First-principles data

We ran optB88-vdW on rev-vdW-DF2 geometries on an ordered monolayer of the phosphonic acid C11H23O3P (R-PO(OH)2 → RPO3H* + ½ H2, R = undec-10-enyl) on bare Pt(111) surface (remark: not checked against measurements; a small difference, which magnifies errors) and found that its reaction energy ΔEr per molecule inserted into the monolayer (from 3.75 to 4.28 molecules/nm², negative if downhill) is -1.7 eV.

We ran rev-vdW-DF2 on an ordered monolayer of the thiol C6H6S (R-SH → RS* + ½ H2, R = phenyl) on bare Pd(111) surface (remark: not checked against measurements; r2SCAN+rVV10's magnetism here may be an artefact; a small difference, which magnifies errors) and found that its reaction energy ΔEr per molecule inserted into the monolayer (from 3.81 to 4.36 molecules/nm², negative if downhill) is -0.9 eV and its reaction energy ΔEr per molecule inserted into the monolayer (from 4.36 to 5.09 molecules/nm², negative if downhill) is -0.9 eV.

When an ordered monolayer of the amine C4H11N (R-NH2 → RNH2*, R = butyl) on clean rutile GeO2(110) slab is calculated with optB88-vdW on rev-vdW-DF2 geometries (remark: not checked against measurements; sensitive to the slab's thickness; a small difference, which magnifies errors), the reaction energy ΔEr per molecule inserted into the monolayer (from 2.80 to 3.74 molecules/nm², negative if downhill) is -1.1 eV.

We ran optB88-vdW on rev-vdW-DF2 geometries on an ordered monolayer of the sulfonic acid C6H6O3S (R-SO3H → RSO3* + H*, R = phenyl, H* on a surface anion) on bare tetragonal SrTiO3(001), SrO-ended (remark: not checked against measurements; a small difference, which magnifies errors) and found that its reaction energy ΔEr per molecule inserted into the monolayer (from 2.20 to 3.30 molecules/nm², negative if downhill) is -3.3 eV.

We ran r2SCAN+rVV10 on rev-vdW-DF2 geometries on an ordered monolayer of the alkyne C6H10 (R-C≡CH → RCC* + ½ H2, R = butyl) on clean NiAl(110) surface (remark: not checked against measurements; a small difference, which magnifies errors) and found that its reaction energy ΔEr per molecule inserted into the monolayer (from 3.46 to 4.33 molecules/nm², negative if downhill) is -2.2 eV.

When an ordered monolayer of the sulfonic acid C10H5F17O3S (R-SO3H → RSO3* + H*, R = 1H,1H,2H,2H-perfluorodecyl, H* on a surface anion) on bare (010) facet of the β polymorph of Ga2O3 is calculated with r2SCAN+rVV10 on rev-vdW-DF2 geometries (remark: not checked against measurements; the uncoated surface has a lower, rebuilt form; a small difference, which magnifies errors), the reaction energy ΔEr per molecule inserted into the monolayer (from 1.46 to 2.91 molecules/nm², negative if downhill) is -3.5 eV.

We ran rev-vdW-DF2 on an ordered monolayer of the alcohol C18H38O (R-OH → RO* + ½ H2, R = octadecyl) on bare Ta(110) (remark: not checked against measurements; a small difference, which magnifies errors) and found that its reaction energy ΔEr per molecule inserted into the monolayer (from 3.72 to 4.35 molecules/nm², negative if downhill) is -3.1 eV and its reaction energy ΔEr per molecule inserted into the monolayer (from 4.35 to 5.21 molecules/nm², negative if downhill) is -3.4 eV.

When an ordered monolayer of the sulfonic acid C8H18O3S (R-SO3H → RSO3* + H*, R = octyl, H* on a surface anion) on clean rutile TiO2(110) slab is calculated with rev-vdW-DF2 (remark: not checked against measurements; sensitive to the slab's thickness; a small difference, which magnifies errors; at one density or more, not every molecule is bonded to the surface; at one density or more, protons moved, so the layer isn't quite the equation's product), the reaction energy ΔEr per molecule inserted into the monolayer (from 3.49 to 5.23 molecules/nm², negative if downhill) is -1.3 eV.

We ran rev-vdW-DF2 on an ordered monolayer of the alcohol C8H18O (R-OH → RO* + H*, R = octyl, H* on a surface anion) on clean AlN(10-10) surface (remark: not checked against measurements; a small difference, which magnifies errors) and found that its reaction energy ΔEr per molecule inserted into the monolayer (from 2.59 to 3.24 molecules/nm², negative if downhill) is -3.9 eV and its reaction energy ΔEr per molecule inserted into the monolayer (from 3.24 to 4.32 molecules/nm², negative if downhill) is -3.6 eV.

When an ordered monolayer of the alkene C14H28 (Si-H* + R-CH=CH2 → Si-CH2CH2R*, R = dodecyl) on H–Si(110) (one H on each surface Si) is calculated with BEEF-vdW on rev-vdW-DF2 geometries (remark: not checked against measurements; a small difference, which magnifies errors), the reaction energy ΔEr per molecule inserted into the monolayer (from 3.19 to 4.79 molecules/nm², negative if downhill) is -1.6 eV.

When an ordered monolayer of the sulfonic acid C8H18O3S (R-SO3H → RSO3* + H*, R = octyl, H* on a surface anion) on adsorbate-free α-Al2O3(1-102) is calculated with BEEF-vdW on rev-vdW-DF2 geometries (remark: not checked against measurements; a small difference, which magnifies errors), the reaction energy ΔEr per molecule inserted into the monolayer (from 2.74 to 4.11 molecules/nm², negative if downhill) is -3.5 eV.

We ran r2SCAN+rVV10 on rev-vdW-DF2 geometries on an ordered monolayer of the thiol C4H10S (R-SH → RS* + ½ H2, R = butyl) on bare Nb(110) surface (remark: not checked against measurements; a small difference, which magnifies errors) and found that its reaction energy ΔEr per molecule inserted into the monolayer (from 3.72 to 4.34 molecules/nm², negative if downhill) is -3.3 eV and its reaction energy ΔEr per molecule inserted into the monolayer (from 4.34 to 5.21 molecules/nm², negative if downhill) is -2.0 eV.

We ran r2SCAN+rVV10 on rev-vdW-DF2 geometries on an ordered monolayer of the phosphonic acid C18H39O3P (R-PO(OH)2 → RPO3H* + ½ H2, R = octadecyl) on bare Ti(0001) surface (remark: not checked against measurements; r2SCAN+rVV10's magnetism here may be an artefact; a small difference, which magnifies errors; at one density or more, without spin, though the layer may be magnetic; at one density or more, a packing that reacted further is lower, so the layer may not last) and found that its reaction energy ΔEr per molecule inserted into the monolayer (from 3.85 to 4.49 molecules/nm², negative if downhill) is -7.4 eV.

When an ordered monolayer of the phosphonic acid C6H7O3P (R-PO(OH)2 → RPO3* + H2, R = phenyl) on bare Ag(111) surface is calculated with rev-vdW-DF2 (remark: not checked against measurements; a small difference, which magnifies errors), the reaction energy ΔEr per molecule inserted into the monolayer (from 3.47 to 3.97 molecules/nm², negative if downhill) is 1.4 eV and the reaction energy ΔEr per molecule inserted into the monolayer (from 3.97 to 4.63 molecules/nm², negative if downhill) is 0.4 eV.

We ran optB88-vdW on rev-vdW-DF2 geometries on an ordered monolayer of the amine C18H39N (R-NH2 → RNH2*, R = octadecyl) on bare WC(0001), ending in W (remark: not checked against measurements; a small difference, which magnifies errors) and found that its reaction energy ΔEr per molecule inserted into the monolayer (from 3.90 to 4.55 molecules/nm², negative if downhill) is -2.9 eV and its reaction energy ΔEr per molecule inserted into the monolayer (from 4.55 to 5.47 molecules/nm², negative if downhill) is -2.7 eV.

We ran rev-vdW-DF2 on an ordered monolayer of the alcohol C4H10O (R-OH → RO* + H*, R = butyl, H* on a surface anion) on bare RuO2(110) (remark: not checked against measurements; r2SCAN+rVV10's magnetism here may be an artefact; a small difference, which magnifies errors; at one density or more, protons moved, so the layer isn't quite the equation's product; at one density or more, without spin, though the layer may be magnetic) and found that its reaction energy ΔEr per molecule inserted into the monolayer (from 3.40 to 5.10 molecules/nm², negative if downhill) is -1.4 eV.

When an ordered monolayer of the carboxylic acid C7HF5O2 (R-COOH → RCOO* + ½ H2, R = pentafluorophenyl) on clean TiN(100) surface is calculated with BEEF-vdW on rev-vdW-DF2 geometries (remark: not checked against measurements; a small difference, which magnifies errors), the reaction energy ΔEr per molecule inserted into the monolayer (from 2.80 to 3.20 molecules/nm², negative if downhill) is -2.5 eV and the reaction energy ΔEr per molecule inserted into the monolayer (from 3.20 to 3.74 molecules/nm², negative if downhill) is -3.5 eV.

When an ordered monolayer of the carboxylic acid C13H23F3O2 (R-COOH → RCOO* + ½ H2, R = 12,12,12-trifluorododecyl) on bare Al(111) surface is calculated with rev-vdW-DF2 (remark: not checked against measurements; a thicker slab binds a little more weakly; a small difference, which magnifies errors), the reaction energy ΔEr per molecule inserted into the monolayer (from 3.63 to 4.15 molecules/nm², negative if downhill) is -2.7 eV and the reaction energy ΔEr per molecule inserted into the monolayer (from 4.15 to 4.84 molecules/nm², negative if downhill) is -2.4 eV.

We ran rev-vdW-DF2 on an ordered monolayer of the carboxylic acid C8H8O2 (R-COOH → RCOO* + H*, R = benzyl, H* on a surface anion) on unmodified HfO2(-111) in the monoclinic phase (remark: not checked against measurements; a small difference, which magnifies errors) and found that its reaction energy ΔEr per molecule inserted into the monolayer (from 2.29 to 4.58 molecules/nm², negative if downhill) is -1.5 eV.

When an ordered monolayer of the silanetriol C6H3F5O3Si (O-H* + R-Si(OH)3 → O-Si(OH)2R* + H2O, R = pentafluorophenyl) on 4H-SiC(0001), with one OH on each top Si atom is calculated with BEEF-vdW on rev-vdW-DF2 geometries (remark: not checked against measurements; on the hexagonally stacked one of this polytype's two terraces; the silanes aren't cross-linked; a small difference, which magnifies errors), the reaction energy ΔEr per molecule inserted into the monolayer (from 3.05 to 3.49 molecules/nm², negative if downhill) is 3.8 eV and the reaction energy ΔEr per molecule inserted into the monolayer (from 3.49 to 4.07 molecules/nm², negative if downhill) is 3.0 eV.

When an ordered monolayer of the phosphonic acid C6H7O3P (R-PO(OH)2 → RPO3* + H2, R = phenyl) on clean RuAl(110) surface is calculated with r2SCAN+rVV10 on rev-vdW-DF2 geometries (remark: not checked against measurements; r2SCAN+rVV10's magnetism here may be an artefact; a small difference, which magnifies errors; at one density or more, the molecules pull a cation off the surface, and may etch it), the reaction energy ΔEr per molecule inserted into the monolayer (from 3.19 to 3.99 molecules/nm², negative if downhill) is -0.3 eV.

We ran BEEF-vdW on rev-vdW-DF2 geometries on an ordered monolayer of the alcohol C4H10O (R-OH → RO* + ½ H2, R = butyl) on bare Rh(111) surface (remark: not checked against measurements; a small difference, which magnifies errors) and found that its reaction energy ΔEr per molecule inserted into the monolayer (from 4.02 to 4.60 molecules/nm², negative if downhill) is 0.4 eV and its reaction energy ΔEr per molecule inserted into the monolayer (from 4.60 to 5.36 molecules/nm², negative if downhill) is 0.6 eV.